Calculated properties

At the r2SCAN+rVV10 level, the reaction HfCp(OMe)3 → Hf(C5H5)(OMe)2* + OMe* (HfCp(OMe)3 = (cyclopentadienyl)trimethoxohafnium) at a full inhibitor layer of acetylacetone (enol) (bound by Hacac → C5H7O2* + ½ H2; 2.7 per nm²), less one molecule per cell, on clean Cu(111) (simulation cell cross-section 1.48 nm²) (remark: the inhibitors move aside, over an unknown barrier) shows a reacting Hf-O distance at the transition state of 3.38 Å and a reacting O-Cu distance at the transition state of 2.01 Å.